First-principles data

Sr$_{4}$PBr$_{5}$ (C2/m, #12)
functional: r2SCAN+rVV10
electron mass (along b): 0.32 m_e
electron mass (along c): 0.42 m_e
electron mass (normal to the bc plane): 8.0 m_e

CaLa$_{2}$MnO$_{6}$ (R$\bar{3}$, #148)
functional: r2SCAN+U
electron mass (in the ab plane): 2.7 m_e
electron mass (along c): 2.6 m_e